Calculated properties

We ran PBEsol on Al3Ru (space group P-3m1) and found that its mean atomic volume is 15.1 Å³ per atom.

We ran PBEsol on NbAuPd (space group Cmme) (remark: doubtful: it relaxed to a cell whose proportions differ from the given one's by over 8%) and found that its softest optical mode frequency at q = 0 (negative if unstable) is 53.68 1/cm.